Relaxed structures from a DFT study of interstitial O near the interface of amorphous HfO2 on amorphous In2O3

They can include metastable forms and reference structures, such as a clean host or a free molecule. Learned potentials proposed many of the starting structures, and made any amorphous part.

A periodic cell (Hf40In52O159), relaxed in r2SCAN:
251
Lattice="11 0 0 0 11 0 0 0 26.2338" pbc="T T T"
Hf 5.393 5.461 0.085
O 10.906 9.635 0.091
O 9.477 7.139 0.178
Hf 7.688 8.144 0.216
O 5.815 9.462 0.24
O 1.477 1.099 0.339
In 9.485 0.15 0.549
O 10.863 4.685 0.616
O 3.804 6.476 0.667
O 7.503 1.104 0.816
In 1.677 5.829 0.869
O 2.683 3.811 0.956
O 2.804 9.887 1.054
In 0.721 2.888 1.204
In 4.211 8.396 1.323
In 5.678 0.313 1.411
O 3.939 1.453 1.633
O 9.932 1.892 1.61
O 8.645 9.457 1.6
O 5.804 4.574 1.766
O 6.677 7.349 1.841
In 7.956 2.92 1.982
In 10.746 8.602 2.043
O 1.482 7.499 2.216
In 2.246 0.301 2.464
In 4.12 3.438 2.56
O 5.979 2.303 2.975
O 1.2 5.027 3.005
O 1.291 2.065 3.097
O 8.252 4.649 3.157
O 0.342 10.323 3.213
O 5.934 10.279 3.224
In 7.481 8.801 3.283
O 4.157 8.029 3.352
In 10.167 5.454 3.541
In 6.42 5.796 3.456
O 9.63 7.547 3.51
In 10.396 1.306 3.723
O 8.405 1.727 3.748
O 4.288 5.281 3.88
In 2.517 6.71 3.898
O 6.181 2.757 4.383
O 3.465 2.795 4.486
O 10.405 3.434 4.514
O 2.84 10.787 4.47
In 6.841 0.658 4.608
In 1.519 3.643 4.656
O 6.949 7.376 4.716
In 4.375 9.282 4.996
O 8.192 9.929 4.969
In 8.445 3.518 5.412
In 1.052 9.916 5.385
O 2.385 8.245 5.469
In 4.778 4.055 5.604
O 1.62 5.626 5.601
O 9.539 5.692 5.617
In 8.966 7.719 5.641
O 10.763 0.663 5.694
O 6.739 4.837 5.706
O 5.238 0.113 5.925
In 3.32 1.195 6.002
O 7.786 1.658 6.369
O 10.484 8.986 6.51
O 1.854 2.771 6.597
In 9.041 10.771 6.688
O 4.827 8.237 6.801
In 6.209 6.477 7.01
In 10.941 5.149 7.061
O 4.34 5.433 7.149
In 2.823 6.899 7.121
O 4.513 2.587 7.19
O 2.012 0.011 7.306
O 7.76 7.883 7.346
O 9.867 3.291 7.39
In 0.373 1.664 7.557
In 6.155 1.35 7.655
O 1.747 5.126 8.196
O 7.488 10.685 8.215
O 10.261 0.077 8.422
In 3.041 3.567 8.415
O 10.324 6.655 8.441
In 5.91 9.254 8.374
O 7.502 5.086 8.613
In 0.21 8.977 8.59
O 1.88 7.773 8.72
O 4.689 0.06 8.756
In 8.36 7.025 9.186
O 5.988 7.305 9.176
In 8.798 3.48 9.273
In 2.629 0.206 9.417
O 1.609 2.12 9.36
O 6.664 2.351 9.463
In 0.903 6.009 9.846
O 9.502 8.839 9.811
O 10.54 4.351 9.976
In 8.759 10.824 9.989
O 4.097 4.082 10.115
In 6.085 4.492 10.052
O 1.307 9.927 10.351
In 5.592 0.768 10.619
O 9.38 1.796 10.601
O 6.37 9.777 10.582
In 0.405 2.847 11.094
O 3.625 0.849 11.221
In 5.644 7.814 11.217
O 7.844 4.197 11.259
O 7.915 7.205 11.269
O 3.538 7.307 11.281
O 0.451 7.143 11.517
O 1.683 4.716 11.566
O 5.734 5.734 11.784
In 2.001 8.596 11.787
In 3.671 5.286 11.949
In 9.644 8.23 11.889
O 8.84 10.24 12.077
O 6.677 1.103 12.319
In 8.243 2.514 12.356
O 1.069 1.69 12.778
O 10.193 3.661 12.849
In 7.699 5.709 12.776
In 3.155 1.992 12.858
In 0.225 5.487 13.005
O 4.348 3.604 13.148
O 5.754 8.609 13.2
In 6.996 10.236 13.204
O 0.129 9.033 13.339
O 9.488 6.734 13.479
O 3.046 9.011 13.54
In 10.097 10.772 13.687
O 9.198 1.584 13.992
O 7.122 3.415 14.105
O 3.989 6.038 14.217
O 1.432 4.086 14.326
Hf 0.116 2.644 14.535
O 3.637 0.917 14.555
O 6.745 5.929 14.613
Hf 4.446 8.074 14.745
O 8.699 9.325 14.662
Hf 5.332 4.284 14.797
O 0.79 6.51 14.786
In 2.156 10.396 14.767
O 6.822 0.333 15.104
O 0.441 0.532 15.143
Hf 10.421 7.959 15.175
Hf 7.884 2.211 15.594
O 9.617 3.602 15.635
Hf 2.399 5.502 15.556
O 6.14 8.392 15.825
O 1.141 8.858 15.768
O 3.525 3.819 15.937
O 3.788 9.737 16.08
Hf 4.848 0.603 16.186
O 5.843 2.59 16.241
O 9.188 6.513 16.304
Hf 7.092 6.79 16.449
O 3.3 7.195 16.367
O 9.074 0.792 16.547
Hf 7.992 10.047 16.491
O 0.839 2.438 16.587
O 5.622 5.334 16.713
O 9.96 9.329 16.89
Hf 9.349 4.7 17.276
Hf 0.036 0.766 17.389
O 1.696 5.059 17.398
Hf 2.224 8.531 17.412
O 6.183 10.69 17.448
O 7.976 3.209 17.466
O 3.57 1.148 17.602
Hf 2.501 3.11 17.635
O 7.75 8.341 17.781
O 1.439 10.404 17.917
Hf 6.178 3.963 17.999
O 7.588 5.586 18.246
O 0.609 7.485 18.159
O 4.342 3.392 18.55
O 10.553 4.436 18.793
Hf 9.844 8.599 18.797
O 8.409 10.371 18.79
O 10.012 1.545 19.022
O 1.426 1.665 18.95
Hf 6.497 9.661 19.117
O 3.113 9.024 19.254
Hf 2.856 0.142 19.373
Hf 1.155 5.814 19.384
O 5.761 7.83 19.425
O 2.062 3.873 19.638
O 3.101 6.244 19.607
O 4.916 10.763 19.843
O 9.035 7.132 19.881
Hf 0.172 2.913 20.13
O 6.061 4.464 20.077
Hf 7.092 6.393 20.197
O 10.416 9.852 20.253
Hf 8.879 0.573 20.406
O 7.145 1.773 20.538
Hf 4.011 3.64 20.503
Hf 3.967 7.635 20.573
O 0.487 7.382 20.701
O 3.552 1.679 20.806
O 7.13 10.212 21.038
O 0.22 4.89 21.204
O 1.836 10.717 21.197
O 9.507 2.473 21.329
O 8.351 5.126 21.297
Hf 5.57 0.743 21.515
O 5.438 6.622 21.581
Hf 0.789 9.065 21.748
Hf 7.381 3.459 21.774
Hf 9.835 6.515 21.839
O 3.119 4.695 21.949
O 7.763 7.603 21.945
O 0.984 2.445 22.008
O 5.304 2.816 22.113
O 2.736 7.988 22.127
O 9.271 0.109 22.357
O 9.967 8.513 22.649
O 4.21 10.783 22.613
Hf 2.419 1.028 22.769
Hf 8 9.545 22.882
Hf 1.24 4.41 23.043
O 6.414 4.715 23.207
Hf 10.135 1.772 23.287
O 0.487 6.404 23.303
O 6.687 0.295 23.439
O 8.125 2.723 23.443
Hf 6.566 6.72 23.389
Hf 4.364 4.354 23.555
O 6.182 8.752 23.684
O 0.743 0.579 23.822
O 2.893 2.798 23.787
O 9 6.302 23.853
O 1.123 9.002 23.858
O 10.69 3.627 24.099
Hf 2.595 7.276 24.099
O 4.62 6.34 24.162
O 2.486 5.211 24.432
Hf 5.003 10.27 24.467
O 3.159 0.378 24.672
Hf 10.437 7.87 24.695
O 8.604 9.093 24.825
O 9.142 1.067 24.977
O 3.501 8.868 24.993
Hf 7.276 1.877 25.063
O 4.934 3.733 25.412
In 9.384 4.865 25.38
O 5.414 1.043 25.534
O 6.858 6.55 25.491
Hf 1.751 10.195 25.514
O 1.22 7.312 25.66
In 3.399 2.159 25.866
O 7.868 3.615 26.106

A periodic cell (Hf40In52O159, charge -1, net moment 1 μB), relaxed in r2SCAN:
251
Lattice="11 0 0 0 11 0 0 0 26.2338" pbc="T T T"
O 10.905 9.49 0.009
Hf 5.408 5.549 0.146
O 9.537 7.135 0.192
Hf 7.727 8.179 0.166
O 5.884 9.482 0.177
O 0.057 4.574 0.317
O 1.135 0.835 0.533
In 9.9 0.26 0.578
In 1.769 5.755 0.647
O 3.796 6.572 0.565
O 7.794 0.815 0.689
O 2.76 3.714 0.966
O 2.827 9.688 1.112
In 5.773 0.334 1.334
In 0.82 2.934 1.368
In 4.39 8.364 1.512
O 3.82 1.296 1.592
O 6.451 7.35 1.683
O 8.634 9.272 1.674
O 9.971 2.01 1.803
O 5.59 4.628 1.876
In 10.639 8.383 1.938
In 7.989 2.871 1.959
O 1.39 7.298 2.109
In 2.162 0.167 2.449
O 6.169 1.993 2.545
O 8.471 4.856 2.51
In 4.319 3.093 2.681
O 1.009 4.78 2.86
O 5.566 10.095 3.109
O 0.172 10.273 3.056
In 6.714 5.798 3.225
O 1.395 1.978 3.259
In 7.354 8.97 3.292
O 4.116 7.57 3.445
In 10.146 5.372 3.593
In 10.327 1.431 3.842
In 2.3 6.498 3.786
O 9.95 7.506 3.774
O 8.316 2.004 3.962
O 3.493 4.491 4.116
In 6.441 0.902 4.485
O 6.48 4.145 4.499
O 7.063 7.361 4.516
O 2.623 10.613 4.524
In 1.587 3.613 4.621
O 4.516 1.969 4.673
O 10.449 3.427 4.795
O 7.865 10.272 4.827
In 4.132 9.053 4.917
In 0.682 9.659 5.057
O 2.115 8.112 5.308
O 9.152 5.483 5.55
O 1.268 5.609 5.508
In 8.298 3.447 5.599
O 10.668 0.557 5.692
In 4.79 3.815 5.741
In 8.858 7.543 5.7
In 3.265 0.903 6.133
O 5.052 10.61 6.164
O 7.392 1.628 6.354
O 1.907 2.602 6.44
O 10.214 9.012 6.476
In 8.81 10.802 6.609
O 6.65 4.452 6.703
O 4.514 7.899 6.713
In 10.723 4.972 6.878
In 2.541 6.793 6.976
O 4.031 5.243 7.142
O 7.458 7.826 7.222
O 4.342 2.4 7.404
In 5.892 6.323 7.421
In 0.332 1.643 7.513
O 9.713 3.19 7.527
O 1.862 10.96 7.612
In 6.074 1.386 7.923
In 5.64 9.34 7.903
O 1.481 5.048 8.114
O 9.97 6.44 8.195
O 7.356 10.633 8.221
O 10.055 0.193 8.373
In 2.968 3.664 8.443
O 1.585 7.777 8.525
In 0.315 9.403 8.503
O 7.33 5.231 8.928
O 4.671 0.007 9.029
In 8.24 7.241 9.113
O 5.851 7.67 9.169
O 1.506 2.231 9.342
In 8.768 3.644 9.423
In 2.636 0.399 9.626
In 0.573 6.187 9.586
O 6.617 2.349 9.694
O 9.59 8.864 9.7
In 8.619 10.832 10
O 4.027 4.308 10.086
O 10.45 4.531 10.239
In 6.024 4.367 10.34
O 1.328 10.009 10.43
O 9.365 1.87 10.636
In 5.539 0.804 10.923
O 6.615 9.986 10.947
In 0.387 2.883 11.109
O 3.554 7.426 11.248
O 7.919 7.362 11.218
In 5.651 8.002 11.222
O 3.565 1.187 11.371
O 7.837 4.245 11.428
O 0.507 7.112 11.428
O 1.765 4.539 11.725
O 5.732 5.904 11.783
In 9.726 8.272 11.805
In 1.997 8.618 11.839
In 3.655 5.424 11.96
O 9.05 10.298 12.039
O 6.748 1.184 12.525
In 8.315 2.555 12.476
O 0.945 1.552 12.755
In 7.682 5.901 12.753
O 10.254 3.642 12.946
In 0.224 5.474 12.889
In 2.999 2.318 13.081
O 4.524 3.688 13.091
In 7.199 10.232 13.204
O 5.848 8.626 13.252
O 0.225 9.029 13.271
In 10.509 10.977 13.323
O 9.535 6.784 13.392
O 3.135 9.063 13.539
O 9.272 1.517 14.05
O 7.22 3.446 14.225
O 3.988 6.067 14.172
O 1.653 3.83 14.31
O 3.658 1.016 14.6
Hf 0.128 2.618 14.634
O 6.75 5.99 14.594
O 0.801 6.381 14.708
Hf 4.521 8.076 14.738
O 8.755 9.255 14.658
Hf 5.427 4.297 14.802
In 2.263 10.419 14.816
O 6.904 0.315 15.146
Hf 10.462 7.986 15.111
O 0.512 0.507 15.156
Hf 2.447 5.473 15.52
Hf 7.947 2.17 15.646
O 9.693 3.599 15.685
O 1.224 8.787 15.704
O 3.637 3.837 15.939
O 6.171 8.384 15.88
O 3.868 9.731 16.078
Hf 4.937 0.607 16.182
O 5.916 2.561 16.289
O 9.258 6.508 16.266
O 3.357 7.148 16.354
Hf 7.166 6.802 16.451
Hf 8.093 10.031 16.465
O 9.15 0.782 16.599
O 0.897 2.41 16.636
O 5.72 5.332 16.714
O 10.064 9.327 16.875
Hf 9.411 4.717 17.302
Hf 0.104 0.718 17.399
O 1.757 5.028 17.367
Hf 2.285 8.493 17.386
O 8.057 3.201 17.504
O 6.261 10.687 17.467
O 3.67 1.138 17.619
Hf 2.59 3.089 17.636
O 7.855 8.335 17.764
O 1.545 10.38 17.866
Hf 6.256 3.957 18.005
O 0.681 7.455 18.138
O 7.668 5.591 18.248
O 4.418 3.402 18.55
O 10.631 4.43 18.793
Hf 9.926 8.583 18.785
O 8.5 10.342 18.798
O 10.1 1.526 19.02
O 1.517 1.627 18.964
Hf 6.585 9.636 19.102
O 3.176 8.989 19.219
Hf 2.94 0.112 19.368
Hf 1.236 5.796 19.373
O 5.851 7.797 19.386
O 2.146 3.855 19.62
O 3.185 6.216 19.585
O 9.107 7.131 19.877
O 4.978 10.68 19.889
Hf 0.262 2.892 20.116
O 6.143 4.448 20.079
Hf 7.168 6.373 20.21
O 10.532 9.848 20.214
Hf 8.951 0.57 20.395
O 7.211 1.758 20.542
Hf 4.099 3.629 20.508
Hf 4.056 7.618 20.533
O 0.564 7.367 20.673
O 3.68 1.663 20.769
O 7.202 10.204 21.026
O 0.319 4.88 21.181
O 1.951 10.71 21.203
O 9.592 2.464 21.295
O 8.448 5.101 21.282
Hf 5.64 0.732 21.513
O 5.514 6.614 21.563
Hf 0.875 9.061 21.719
Hf 7.47 3.441 21.787
Hf 9.921 6.496 21.825
O 7.833 7.579 21.938
O 1.1 2.433 21.981
O 3.21 4.693 21.955
O 5.388 2.812 22.12
O 2.822 7.99 22.076
O 9.356 0.085 22.326
O 10.04 8.497 22.617
O 4.273 10.874 22.697
Hf 2.494 1.026 22.813
Hf 8.069 9.528 22.847
Hf 1.322 4.416 23.026
Hf 10.253 1.761 23.244
O 6.509 4.715 23.189
O 0.584 6.403 23.266
O 8.214 2.658 23.425
Hf 6.637 6.722 23.398
O 6.795 0.253 23.457
Hf 4.47 4.356 23.563
O 6.218 8.751 23.645
O 0.838 0.565 23.803
O 2.999 2.795 23.795
O 9.092 6.282 23.846
O 1.192 9.005 23.806
O 10.722 3.643 23.963
Hf 2.682 7.283 24.044
O 4.693 6.351 24.13
O 2.547 5.219 24.45
Hf 5.077 10.265 24.504
Hf 10.498 7.861 24.667
O 3.179 0.4 24.845
O 8.629 9.03 24.772
O 3.57 8.893 24.895
O 9.404 1.066 24.958
Hf 7.479 1.726 25.065
In 9.405 4.799 25.347
O 4.974 3.839 25.449
O 5.522 1.107 25.536
O 6.946 6.515 25.478
O 1.314 7.38 25.596
Hf 1.827 10.059 25.559
In 3.555 2.22 25.869
O 7.922 3.499 26.072

A periodic cell (Hf40In52O159), relaxed in r2SCAN:
251
Lattice="11 0 0 0 11 0 0 0 26.2338" pbc="T T T"
Hf 7.732 8.131 0.214
O 5.872 9.463 0.226
O 0.093 4.558 0.339
O 9.569 7.151 0.269
Hf 5.863 5.304 0.486
In 1.943 5.664 0.497
O 4.086 6.301 0.533
In 9.869 0.203 0.622
O 1.078 0.811 0.573
O 7.727 0.839 0.736
O 2.725 3.646 1.038
O 2.852 9.636 1.133
In 4.358 8.191 1.314
In 5.676 0.3 1.369
In 0.747 2.924 1.444
O 3.748 1.248 1.607
O 8.122 4.829 1.73
O 6.487 7.255 1.67
O 8.71 9.33 1.658
O 9.896 1.95 1.896
In 7.888 2.738 1.92
In 10.77 8.279 1.864
O 1.575 7.189 2.042
O 5.518 4.631 2.33
In 2.103 0.135 2.454
O 6.048 1.988 2.578
In 4.14 3.065 2.717
O 0.978 4.732 2.914
O 0.228 10.137 2.99
O 8.231 5.309 3.123
O 1.321 1.944 3.319
In 7.529 9.28 3.32
O 5.626 10.193 3.257
O 4.313 7.46 3.419
In 6.196 6.186 3.585
In 10.259 5.473 3.783
In 2.381 6.409 3.773
O 10.19 7.612 3.882
In 10.199 1.507 3.952
O 8.17 2.24 4.023
O 3.438 4.526 4.237
In 6.305 1.018 4.539
O 2.642 10.536 4.518
O 7.139 7.754 4.567
O 4.316 2.025 4.652
In 1.526 3.597 4.685
O 10.368 3.481 4.803
In 4.238 9.075 4.841
O 7.987 10.638 4.841
In 0.713 9.485 4.945
O 2.244 8.011 5.237
O 6.355 5.093 5.467
O 1.137 5.607 5.544
In 8.227 3.666 5.577
O 10.697 0.491 5.667
O 9.167 5.552 5.72
In 8.911 7.58 5.707
In 4.762 3.743 5.836
In 3.164 0.863 6.134
O 6.653 2.418 6.221
O 5.092 10.723 6.167
O 1.807 2.563 6.454
O 10.34 8.94 6.501
O 4.592 7.943 6.641
In 8.976 10.609 6.656
In 2.572 6.748 6.978
In 10.706 4.945 7.065
In 5.958 6.361 7.236
O 7.543 7.927 7.245
O 4.119 5.22 7.254
O 9.575 3.114 7.429
In 0.312 1.593 7.539
O 4.179 2.353 7.466
O 1.864 10.915 7.636
In 5.967 1.374 7.875
In 5.703 9.345 7.892
O 1.544 5.043 8.123
O 7.386 10.787 8.062
O 10.066 6.5 8.318
O 10.096 0.134 8.404
In 2.941 3.628 8.554
O 7.258 5.157 8.614
O 1.675 7.719 8.569
In 0.359 9.303 8.581
O 4.686 10.961 9.019
In 8.257 7.181 9.113
O 5.881 7.644 9.129
O 1.487 2.181 9.369
In 8.668 3.483 9.357
In 2.642 0.36 9.621
O 6.606 2.382 9.607
In 0.698 6.086 9.719
O 9.552 8.88 9.703
O 10.44 4.363 9.939
In 8.601 10.813 10.001
O 4.023 4.199 10.193
In 6.016 4.476 10.203
O 1.33 9.993 10.454
O 9.312 1.811 10.642
O 6.666 10.003 10.828
In 5.568 0.81 10.877
In 0.339 2.903 11.09
O 7.904 7.319 11.196
In 5.655 8.008 11.183
O 7.824 4.267 11.306
O 3.548 7.434 11.262
O 3.592 1.137 11.351
O 1.649 4.755 11.519
O 0.445 7.168 11.451
O 5.722 5.902 11.745
In 9.677 8.285 11.821
In 1.982 8.615 11.877
In 3.639 5.426 11.976
O 9.025 10.302 12.068
In 8.272 2.593 12.442
O 6.724 1.192 12.509
O 0.957 1.611 12.735
In 7.662 5.869 12.75
O 10.224 3.697 12.867
In 0.217 5.525 12.953
In 3.037 2.25 13.051
O 4.453 3.712 13.117
O 5.829 8.685 13.197
In 7.196 10.262 13.236
In 10.499 0.013 13.318
O 0.203 9.061 13.293
O 9.493 6.801 13.408
O 3.123 9.092 13.555
O 9.276 1.584 14.018
O 7.207 3.509 14.171
O 1.604 3.951 14.217
O 3.974 6.1 14.165
O 3.658 1.03 14.608
Hf 0.128 2.675 14.609
O 6.71 6.04 14.585
O 0.781 6.452 14.746
Hf 4.523 8.111 14.729
O 8.741 9.304 14.676
Hf 5.398 4.338 14.81
In 2.253 10.449 14.837
O 6.904 0.373 15.148
O 0.51 0.567 15.129
Hf 10.443 8.049 15.132
Hf 2.431 5.524 15.53
Hf 7.945 2.229 15.618
O 9.691 3.663 15.65
O 1.208 8.844 15.718
O 3.598 3.876 15.932
O 6.175 8.439 15.851
O 3.873 9.771 16.082
Hf 4.937 0.639 16.198
O 5.908 2.624 16.259
O 9.239 6.552 16.27
O 3.347 7.199 16.338
Hf 7.155 6.852 16.453
Hf 8.093 10.093 16.483
O 9.15 0.851 16.584
O 0.905 2.469 16.602
O 5.706 5.373 16.715
O 10.061 9.391 16.89
Hf 9.407 4.759 17.296
Hf 0.102 0.78 17.395
O 1.748 5.076 17.379
Hf 2.272 8.535 17.391
O 8.05 3.248 17.474
O 6.262 10.735 17.477
O 3.679 1.19 17.629
Hf 2.584 3.142 17.659
O 7.856 8.384 17.753
O 1.539 10.435 17.863
Hf 6.249 4 18.008
O 0.666 7.499 18.14
O 7.663 5.628 18.249
O 4.409 3.465 18.567
O 10.619 4.463 18.797
Hf 9.918 8.624 18.8
O 8.496 10.388 18.807
O 1.514 1.687 18.948
O 10.099 1.555 19.031
Hf 6.587 9.673 19.114
O 3.18 9.049 19.194
O 5.86 7.832 19.348
Hf 2.939 0.161 19.369
Hf 1.222 5.834 19.385
O 2.144 3.903 19.648
O 3.163 6.273 19.583
O 9.077 7.196 19.909
O 4.976 10.707 19.906
Hf 0.255 2.928 20.131
O 6.156 4.457 20.092
Hf 7.17 6.397 20.222
O 10.518 9.888 20.235
Hf 8.958 0.59 20.425
Hf 4.107 3.668 20.549
Hf 4.058 7.678 20.497
O 7.214 1.778 20.581
O 0.532 7.402 20.668
O 3.688 1.698 20.774
O 7.204 10.211 21.049
O 0.303 4.899 21.201
O 1.939 10.756 21.199
O 9.612 2.462 21.322
O 8.45 5.119 21.297
Hf 5.636 0.758 21.53
O 5.516 6.654 21.491
Hf 0.867 9.097 21.72
Hf 7.444 3.475 21.816
Hf 9.922 6.512 21.853
O 1.114 2.466 21.997
O 3.213 4.692 22.019
O 7.829 7.56 22.015
O 2.811 8.079 22.022
O 5.384 2.826 22.159
O 9.341 0.093 22.367
O 10.042 8.508 22.642
O 4.263 10.904 22.72
Hf 2.478 1.046 22.828
Hf 8.071 9.521 22.875
Hf 1.324 4.42 23.039
O 6.471 4.754 23.218
O 0.687 6.445 23.221
Hf 10.242 1.772 23.275
O 8.202 2.655 23.429
Hf 6.493 6.775 23.395
O 6.783 0.274 23.495
O 6.184 8.802 23.638
Hf 4.455 4.387 23.682
O 0.82 0.581 23.805
O 1.199 9.029 23.806
O 3.002 2.8 23.851
O 9.259 6.267 23.916
O 4.557 6.438 23.887
O 10.727 3.649 23.988
Hf 2.652 7.298 23.966
O 2.523 5.214 24.532
Hf 5.045 10.278 24.516
Hf 10.515 7.858 24.682
O 8.608 9 24.801
O 3.148 0.387 24.867
O 3.57 8.864 24.926
O 9.385 1.1 25.025
Hf 7.443 1.699 25.04
In 9.412 4.769 25.403
O 6.934 6.527 25.44
O 5.484 1.102 25.57
O 4.984 3.878 25.584
O 1.349 7.39 25.61
Hf 1.829 10.028 25.581
In 3.539 2.211 25.894
O 7.737 3.555 25.97
O 10.911 9.469 26.227

A periodic cell (Hf40In52O159), relaxed in r2SCAN:
251
Lattice="11 0 0 0 11 0 0 0 26.2338" pbc="T T T"
O 7.948 3.857 0.017
O 10.921 9.485 -0.002
Hf 7.693 8.161 0.146
O 9.541 7.12 0.195
O 5.869 9.457 0.254
O 0.14 4.555 0.383
Hf 5.696 5.155 0.427
In 1.917 5.719 0.485
O 4.045 6.324 0.46
In 9.82 0.218 0.557
O 1.109 0.778 0.617
O 7.734 0.999 0.832
O 5.788 2.909 0.929
O 2.811 3.664 0.985
O 2.857 9.598 1.141
In 4.408 8.187 1.326
In 5.766 0.331 1.368
In 0.852 2.889 1.434
O 8.751 9.408 1.574
O 3.841 1.228 1.659
O 6.725 7.43 1.845
O 10.007 1.939 1.89
In 10.731 8.327 1.883
In 8.16 2.929 2.062
O 1.478 7.173 2.074
O 6.111 2.416 2.314
O 5.371 4.894 2.369
In 2.181 0.102 2.467
In 4.074 3.123 2.741
O 1.023 4.702 2.938
O 8.293 4.769 3.057
O 0.258 10.153 3.135
O 5.822 10.298 3.23
O 1.452 1.927 3.319
In 7.57 9.064 3.254
O 4.244 7.542 3.359
In 6.571 6.008 3.55
In 10.203 5.379 3.677
O 9.876 7.484 3.687
In 2.389 6.398 3.776
In 10.286 1.29 3.889
O 8.152 1.921 3.988
O 3.43 4.457 4.303
O 2.758 10.518 4.524
O 4.558 1.958 4.585
In 6.452 0.774 4.707
O 10.341 3.314 4.673
In 1.483 3.575 4.724
O 7.067 7.649 4.656
In 4.285 8.976 4.882
O 8.088 10.315 4.912
In 0.869 9.582 5.111
O 2.273 7.98 5.29
In 8.335 3.533 5.501
O 6.494 4.947 5.478
O 1.156 5.577 5.563
O 10.751 0.454 5.715
O 9.256 5.491 5.696
In 8.939 7.538 5.681
In 4.858 3.678 5.803
In 3.277 0.849 6.109
O 5.164 10.611 6.164
O 6.825 2.272 6.274
O 1.888 2.514 6.453
O 10.425 8.841 6.502
O 4.637 7.866 6.682
In 9.05 10.506 6.705
In 2.638 6.68 7.002
In 10.732 4.969 7.118
O 4.205 5.149 7.23
In 6.046 6.294 7.189
O 7.612 7.862 7.268
O 4.278 2.304 7.425
O 9.672 3.08 7.409
In 0.371 1.549 7.545
O 1.938 10.856 7.561
In 6.048 1.332 7.928
In 5.765 9.271 7.927
O 1.61 4.999 8.128
O 7.44 10.72 8.095
O 10.175 0.059 8.424
O 10.134 6.505 8.39
In 3.002 3.564 8.514
O 7.313 5.104 8.612
O 1.752 7.656 8.603
In 0.366 9.175 8.614
O 4.728 10.913 8.999
O 5.936 7.568 9.15
In 8.285 7.123 9.151
In 8.707 3.447 9.328
O 1.546 2.12 9.354
In 2.672 0.277 9.575
O 6.635 2.346 9.649
O 9.558 8.838 9.733
In 0.79 6.018 9.764
O 10.5 4.299 9.883
In 8.637 10.774 10.013
O 4.052 4.156 10.173
In 6.046 4.453 10.196
O 1.36 9.932 10.431
O 9.336 1.776 10.62
O 6.678 9.956 10.833
In 5.578 0.752 10.886
In 0.361 2.854 11.074
O 7.913 7.273 11.23
In 5.679 7.957 11.201
O 3.598 1.06 11.326
O 7.866 4.251 11.279
O 3.563 7.398 11.278
O 1.663 4.723 11.51
O 0.456 7.133 11.469
O 5.737 5.846 11.764
In 9.682 8.25 11.846
In 1.992 8.583 11.892
In 3.652 5.387 11.967
O 9.027 10.277 12.074
In 8.275 2.567 12.408
O 6.729 1.167 12.509
O 0.966 1.592 12.738
O 10.225 3.673 12.829
In 7.681 5.805 12.78
In 3.047 2.188 13.007
In 0.226 5.497 12.971
O 4.418 3.682 13.117
O 5.816 8.672 13.2
In 7.192 10.238 13.244
O 0.202 9.043 13.293
O 9.496 6.772 13.43
In 10.466 10.98 13.363
O 3.116 9.088 13.564
O 9.261 1.583 14.004
O 7.194 3.532 14.127
O 1.55 3.989 14.224
O 3.976 6.087 14.169
O 3.646 1.018 14.599
Hf 0.11 2.671 14.597
O 6.702 6.047 14.594
O 0.78 6.478 14.743
Hf 4.512 8.109 14.736
O 8.746 9.326 14.669
Hf 5.369 4.346 14.802
In 2.238 10.447 14.844
O 6.886 0.378 15.142
O 0.497 0.567 15.135
Hf 10.433 8.043 15.142
Hf 2.414 5.532 15.528
Hf 7.919 2.244 15.587
O 9.665 3.677 15.615
O 1.189 8.854 15.72
O 3.563 3.873 15.916
O 6.164 8.457 15.85
O 3.858 9.774 16.09
Hf 4.913 0.646 16.201
O 5.883 2.639 16.224
O 9.219 6.566 16.268
O 3.327 7.209 16.335
Hf 7.132 6.861 16.456
Hf 8.076 10.117 16.484
O 9.126 0.879 16.569
O 0.858 2.473 16.593
O 5.673 5.383 16.706
O 10.044 9.417 16.887
Hf 9.384 4.765 17.272
Hf 0.063 0.786 17.408
O 8.022 3.26 17.441
O 1.703 5.079 17.359
Hf 2.244 8.539 17.393
O 6.242 10.761 17.477
O 3.641 1.193 17.624
Hf 2.536 3.142 17.635
O 7.841 8.398 17.746
O 1.507 10.443 17.855
Hf 6.227 4.013 17.993
O 0.626 7.504 18.115
O 7.641 5.634 18.233
O 4.375 3.477 18.52
O 10.576 4.476 18.788
Hf 9.89 8.643 18.793
O 8.475 10.414 18.773
O 1.456 1.692 18.938
O 10.046 1.584 19.046
Hf 6.562 9.67 19.097
O 3.11 9.06 19.208
O 5.816 7.825 19.302
Hf 2.896 0.171 19.374
Hf 1.183 5.846 19.364
O 3.123 6.297 19.537
O 2.092 3.905 19.61
O 9.032 7.22 19.897
O 4.937 10.661 19.921
Hf 0.201 2.949 20.136
O 6.118 4.473 20.066
Hf 7.127 6.41 20.214
O 10.475 9.916 20.227
Hf 8.911 0.598 20.422
Hf 4.057 3.652 20.486
Hf 4.027 7.686 20.472
O 7.16 1.775 20.557
O 0.489 7.425 20.639
O 3.639 1.702 20.726
O 7.222 10.191 20.991
O 0.263 4.931 21.181
O 1.868 10.799 21.201
O 9.513 2.518 21.349
O 8.413 5.138 21.281
Hf 5.596 0.755 21.531
O 5.493 6.699 21.491
Hf 0.839 9.117 21.695
Hf 7.423 3.471 21.793
Hf 9.869 6.554 21.827
O 3.131 4.721 21.919
O 1.044 2.501 21.992
O 7.785 7.597 21.991
O 2.773 8.079 22
O 5.326 2.864 22.097
O 9.288 0.146 22.387
O 10.017 8.557 22.61
O 4.157 10.919 22.702
Hf 2.385 1.079 22.859
Hf 8.016 9.564 22.865
Hf 1.273 4.449 23.01
O 6.45 4.78 23.145
O 0.6 6.476 23.233
O 6.665 0.216 23.307
Hf 10.118 1.826 23.323
Hf 6.523 6.76 23.41
O 8.043 2.699 23.512
Hf 4.408 4.436 23.511
O 2.968 2.832 23.812
O 4.55 6.464 23.842
O 6.243 8.764 23.774
O 1.187 9.095 23.786
O 0.721 0.68 23.862
O 9.123 6.374 23.875
Hf 2.649 7.333 23.947
O 10.649 3.737 23.963
Hf 5.045 10.296 24.439
O 2.502 5.251 24.472
Hf 10.501 7.951 24.64
O 8.662 9.109 24.806
O 3.12 0.423 24.887
O 3.566 8.885 24.901
O 9.254 1.296 25.105
Hf 7.337 2.069 25.306
O 5.072 3.819 25.297
In 9.53 4.969 25.396
O 5.535 1.015 25.486
O 6.81 6.507 25.542
O 1.341 7.436 25.587
Hf 1.85 10.027 25.615
In 3.657 2.207 25.879
